DFT results

monoclinic Zn3Hg2Cd2Te7 (#8), Bi atom occupying a Te lattice site (site 2 of 7), 1 of 21 replaced
functional: LDA
remark: doubtful: the moment doesn't fit the electron count, so bands are partly filled on this k-mesh
net spin magnetic moment per cell: 0.514 μB
largest atomic spin magnetic moment: 0.065 μB

trigonal ordered TaMoSe2.5Te1.5 (#156), neutral Ta on the Mo site (next to 6 Se), 36-site supercell
functional: HSE06
remark: doubtful
net spin magnetic moment per cell: 5.996 μB

rhombohedral CdAt2 (#166), neutral At on the Cd site (site 1 of 2), 24-site supercell
functional: HSE06+D3(BJ)
remark: doubtful
net spin magnetic moment per cell: 1 μB
largest atomic spin magnetic moment: 0.345 μB

rhombohedral TaLi3SSe3 (#160), neutral interstitial F atom, 32-site supercell
functional: WC
remark: doubtful: the run may have ended in a false, metastable or unconverged electronic or spin state
net spin magnetic moment per cell: 0.000 μB
largest atomic spin magnetic moment: 0.000 μB

trigonal FeBaS2O8 (#147), neutral S vacancy, 36-site supercell
functional: r²SCAN
remark: doubtful
net spin magnetic moment per cell: 12 μB
largest atomic spin magnetic moment: 3.236 μB

cubic Hg3S2F2 (#199), O atom occupying a F lattice site, 6.25% O doping
functional: PBEsol
net spin magnetic moment per cell: 1 μB
largest atomic spin magnetic moment: 0.425 μB

rhombohedral YK3Cl6 (#148), S atom occupying a Cl lattice site, 1 of 24 replaced
functional: r2SCAN+D3(BJ)-ATM
net spin magnetic moment per cell: 1 μB
largest atomic spin magnetic moment: 0.738 μB

cubic TiSiO4 (titanium orthosilicate) (#216), neutral interstitial Li atom, 24-site supercell
functional: r²SCAN
net spin magnetic moment per cell: 1 μB
largest atomic spin magnetic moment: 0.190 μB

orthorhombic NbLaSr2N4 (#31), neutral Nb vacancy, 32-site supercell
functional: LDA
net spin magnetic moment per cell: 5 μB

orthorhombic AlRbS2 (#40), neutral S on the Al site, 48-site supercell
functional: PBEsol
net spin magnetic moment per cell: 1 μB
largest atomic spin magnetic moment: 0.247 μB

NiC2O4 (P21/c), neutral Ni vacancy, 28-atom cell
functional: PBEsol
remark: not the ground state
net spin magnetic moment per cell: 4 μB
largest atomic spin magnetic moment: 1.197 μB

Rb2TiCl4Br2 (I4/mmm), S substituting for Cl, 1 in 16
functional: WC
net spin magnetic moment per cell: 1 μB
largest atomic spin magnetic moment: 0.670 μB